DFT results

According to PBE0-D3(BJ)//ωB97X-D3(BJ), the gas-phase dissociative electron attachment e⁻ + Hf(NMe2)3(OMe) → Hf(NMe2)3 + OCH3⁻ (remark: not checked against measurements) has a thermochemical threshold energy at 0 K of 3.67 eV.
At the r2SCAN meta-GGA level, the [1-10] asymmetric tilt Σ3 (55-7)/(-1-13) GB of C (diamond structure) (remark: not checked against measurements; a lower structure may exist; may depend on the cell's size) shows a work of separation of 7.73 J/m².
At the RPBE//rev-vdW-DF2 level, the reaction Al(CH3CH(CH2)CH3)3(g) + Rh(CH2CHCH2)3(g) → RhAl(s) + 3 CH3C(CH2)CH3(g) + 3 CH2CCH2(g) + 3 H2(g) (remark: this method missed its lab check, putting depositions too far uphill) shows an electronic reaction energy of 2.28 eV, a reaction free energy with each gas at 1 bar (200 °C) of -3.73 eV, a reaction free energy with each gas at 1 bar (300 °C) of -4.79 eV and a reaction free energy with each gas at 1 bar (400 °C) of -5.84 eV.
At the DFT (PBEsol) level, the band of the antisymmetric Si-Cl stretch of Cl bonded to Si (one mode per cell) at the reacting site before the step O-SiHCl2* + H2O → O-SiHCl(OH)* + HCl (earlier: SiHCl3 binds at O-H and loses Cl as HCl) on amorphous SiO2 with a surface OH density of 4.1 nm⁻² (cell covering 1.5 square nanometres) (remark: one small patch, and a learned potential made the glass) shows a mean length of the stretching bonds of 2.041 Å.